Within r²SCAN-D4//ωB97X-D3(BJ), the gas-phase reaction MoOF4 + SiH3NHSiH3 → MoO(N(SiH3)2)F3 + HF (second reactant: a molecular model of an imide bridge; surface modeled: silicon nitride) (remark: not checked against measurements) is found to have an enthalpy change of the reaction at 298 K of 37.2 kJ mol⁻¹.
The band of the symmetric Si-Cl stretch of Cl bonded to Si (one mode per cell) at the reacting site after the step SiH2Cl2(g) → SiHCl2* + H* (at the two atoms of one dimer (bare Si and bare Ge)) on clean Si(001)-2×1 (2.4 nm² cell) was studied in GGA-PBEsol (remark: the product may have lower forms), where its harmonic frequency equals 511 cm⁻¹.
An O atom (neighbours Ga at 1.85 Å (which has 4 O), Ga at 1.88 Å (4 O), Ga at 1.92 Å (4 O); 3.63 Å from the defect) at an O vacancy holding one H (charge 0; as H on metal; the missing O was bonded to 3 Ga; nearest metals Ga at 1.7 Å, Ga at 1.9 Å, Ga at 2.1 Å, Ga at 2.8 Å and Ga at 3.1 Å) in amorphous Ga2O3 was studied in LAK on r²SCAN geometries (remark: not checked against measurements; a learned potential made the glass; this form is never the stable one in HSE06), where its Fermi contact coupling A_iso of ¹⁷O equals -117 MHz, its ¹⁷O hyperfine principal value (smallest in magnitude) equals -106 MHz, its oxygen-17 principal hyperfine parameter A of intermediate magnitude equals -106 MHz and its ¹⁷O hyperfine tensor eigenvalue of greatest magnitude equals -138 MHz.
Within transition-state theory on ωB97M-V//r²SCAN+rVV10, the reaction Hf(NO3)4 → Hf(NO3)3* + NO3* on amorphous HfO2 with 6.7 OH per nm² (1.19 nm² cell, gas at 10 Pa) (remark: r2SCAN+rVV10 missed its lab check on sticking probabilities; a higher saddle may lie on the way; a lower, reacted state exists; one patch of a glass that a learned potential made; the product can fall back, so it assumes a further step that takes 1 s) is found to have a lg(r_net / s⁻¹) per site, competing pathways excluded, T = 150 °C of 3.9, a lg(r_net / s⁻¹) per site, competing pathways excluded, T = 250 °C of 3.5, a lg(r_net / s⁻¹) per site, competing pathways excluded, T = 350 °C of 3.1 and a lg(r_net / s⁻¹) per site, competing pathways excluded, T = 450 °C of 2.7.
GaNi₂Y₂ (Immm) (r2SCAN structure, axes a < b < c) was studied in r²SCAN with spin–orbit coupling, where its areal ballistic conductance for transport normal to the (111) plane equals 0.548 ×10¹⁵ S/m².
An O atom (bonded to C) of intact adsorbed COS on Ir(111) surface with a 1/4 ML (2×2) oxygen overlayer in fcc hollow sites (coverage 0.98 per nm²) was studied in r²SCAN+rVV10 (remark: at best metastable, as a reacted form is lower), where its O–C bond length equals 1.19 Å and its height along the surface normal, measured from the adsorbate-free slab's topmost heavy atom equals 1.8 Å.
Within rev-vdW-DF2, the reaction Ru(cod)* → Ru* + cod* on Ru(0001) (cod: 1,5-cyclooctadiene) (remark: this method missed its lab check; DFT didn't follow the whole path) is found to have a forward activation barrier from the adsorbed reactant of 1.40 eV.
Within r²SCAN+rVV10, K single atom + V_S(top) + V_S(bottom), nearest pair, in free-standing 1T-PtS₂ monolayer (where it lands) is found to have a Bader effective charge of K, positive for electron loss of 0.89 e, a Hirshfeld magnetic moment of K of 0.01 Bohr magnetons, a total magnetic moment of 1 Bohr magnetons and a shortest potassium–platinum distance of 3.40 Å.
Within HSE06 on r²SCAN geometries, an O atom (bonded to 2 In and 2 Zn; to 3 In and 1 Zn without the defect; 2.55 Å from the defect) at interstitial H (charge -1; as H on metal; nearest metals In at 1.8 Å, Zn at 1.8 Å, In at 3.0 Å, Zn at 3.1 Å and Zn at 3.2 Å) in amorphous indium gallium zinc oxide with an atomic ratio of In:Ga:Zn = 2:1:2 (remark: such values missed their lab check; a learned potential made the glass; usually not the lowest form at this charge) is found to have a ¹⁷O QCC (C_Q) of -4.44 MHz.
Within RPBE//rev-vdW-DF2, the reaction CH3N* → CH3* + N* on Al-terminated Al3Ti(110) is found to have a forward activation barrier from the adsorbed reactant of 1.82 eV.
Within transition-state theory with Eckart tunneling on r²SCAN-D4//ωB97X-D3(BJ), gas-phase abstraction from Ga(C₂H₅)₃ by atomic hydrogen to form Ga(CH₃CH)(C₂H₅)₂ and H₂ is found to have a log₁₀ of the rate coefficient in cm³ molecule⁻¹ s⁻¹ at 100 °C in the high-pressure limit of -9.4, a log₁₀ of the rate coefficient in cm³ molecule⁻¹ s⁻¹ at 200 °C in the high-pressure limit of -9.5, a log₁₀ of the rate coefficient in cm³ molecule⁻¹ s⁻¹ at 300 °C in the high-pressure limit of -9.6 and a log₁₀ of the rate coefficient in cm³ molecule⁻¹ s⁻¹ at 400 °C in the high-pressure limit of -9.6.
Within optB88-vdW//r²SCAN+rVV10, trimethylindium adsorbed on amorphous SiO₂ with 4.1×10¹⁴ OH/cm² (1.45 nm² cell) (remark: not checked against measurements; one patch of a glass that a learned potential made; the slab has a lower form) is found to have a molecular adsorption energy (negative if bound) of -0.82 eV.
Within r²SCAN, AlRu (Pm3̄m) (in tension along [110], other stresses relaxed) (remark: run without spin, though a magnetic state lies lower at the highest stress; past the first instability in r2SCAN) is found to have a smallest ruthenium–aluminum separation at maximum stress between atoms that were neighbours at zero strain of 2.48 Å, a longest Ru-Al distance at maximum stress among pairs that are neighbours in the undeformed lattice of 3.05 Å, a shortest Ru–Ru bond length at peak stress among bonds present in the unstrained crystal of 2.87 Å, a max. Ru-Ru interatomic distance at max. stress (zero-strain neighbor list) of 3.37 Å, a shortest Al–Al bond length at peak stress among bonds present in the unstrained crystal of 2.87 Å and a max. Al-Al interatomic distance at max. stress (zero-strain neighbor list) of 3.37 Å.
charge-compensated Sm-doped tetragonal HfO₂ (P42/nmc) with Sm on 12.5% of cation sites and vacancies on 3.12% of O sites (stress-free, one quasi-random Hf28Sm4O62 cell) was studied in HSE06 on r²SCAN+rVV10 geometries (remark: not checked against measurements; the tetragonal cell is distorted, and is tetragonal only on average; nearer to cubic than to tetragonal; 4f levels left out), where its offset of the highest occupied level from that of the polar Pca2_1 phase, aligned at the anions equals -0.02 eV and its conduction band edge relative to that of the polar Pca21 phase, with levels aligned at the anions equals 0.59 eV.
Within harmonic transition-state theory on optB88-vdW//rev-vdW-DF2, the reaction SiO* → O* + Si* on Si-terminated PtSi(011) (axes b < a < c) (remark: the same calculation in rev-vdW-DF2 missed its lab check on barriers) is found to have a log10(k_f/s⁻¹) at 200 °C of 1.1, a log10(k_f/s⁻¹) at 300 °C of 3.2, a log10(k_f/s⁻¹) at 400 °C of 4.7 and a reactive sticking coefficient at 300 °C (log10) of 0.0.
the surface reaction SiCl₂N(C(CH₃)(NCH(CH₃)₂))(CH(CH₃)₂)(ads) → SiClN(C(CH₃)(NCH(CH₃)₂))(CH(CH₃)₂)(ads) + Cl(ads) on CoSi₂(111) (Si termination) was studied in harmonic transition-state theory on optB88-vdW//rev-vdW-DF2 (remark: the same calculation in rev-vdW-DF2 missed its lab check on barriers), where its log10(k_f/s⁻¹) at 200 °C equals 7.8, its log10(k_f/s⁻¹) at 300 °C equals 8.8, its log10(k_f/s⁻¹) at 400 °C equals 9.5 and its base-10 logarithm of the per-site reverse rate constant in s⁻¹ at 300 °C and unit coverages equals 8.6.